Formula, System, Method, Remark, Result
amorphous SiO2 with 4.1 OH per nm², "bis(ethylcyclopentadienyl)ruthenium adsorbed on a full inhibitor layer of octylphosphonic acid (bound by OctPO3H2 + OH* → PC8H18O3* + H2O; 4.1 per nm²), 1.45 nm² cell, gas at 10 Pa", transition-state theory on r2SCAN+rVV10, not checked against measurements; one patch of a glass that a learned potential made; the slab has a lower form; with estimated vibrations, "log10 θ_eq of the intact molecule at 250 °C, neglecting reactions -9.2"
amorphous HfO2 surface with an OH density of 6.7 nm⁻², "reaction O-H* + Hf(NMe2)4 → O-Hf(NMe2)3* + HNMe2 (Hf(NMe2)4 = tetrakis(dimethylamido)hafnium) at a full inhibitor layer of hexanethiol (bound by HexSH + OH* → C6H13S* + H2O; 4.2 per nm²), less one molecule per cell,, 1.19 nm² cell, gas at 10 Pa", transition-state theory on r2SCAN+rVV10, "not checked against measurements; from a constrained structure, not a true saddle; one patch of a glass that a learned potential made; the top may be a constrained point on the way into the layer; with estimated vibrations", "lg(k/s⁻¹) for the reaction starting from the adsorbed state, 250 °C -4.9"
bare TiN(100) surface, "reaction MoCl5 → MoCl4* + Cl* at a full inhibitor layer of methanesulfonic acid (bound by MeSO3H → CH3SO3* + ½ H2; 5.6 per nm²), less one molecule per cell,, 1.78 nm² cell", optB88-vdW//r2SCAN+rVV10, not checked against measurements, E(adsorbed products) − E(separated reactants) -1.59 eV
"Ru(0001), with a full layer of H in fcc hollows", "reaction Ru(tmm)(CO)3 → C7H5O3Ru* + H* (by C-H scission; Ru(tmm)(CO)3 = tricarbonyl(trimethylenemethane)ruthenium), 1.01 nm² cell", optB88-vdW//r2SCAN+rVV10, r2SCAN+rVV10 missed its lab check on barriers, barrier height measured from the adsorbed state 2.07 eV; saddle-point energy relative to the isolated reactants 1.50 eV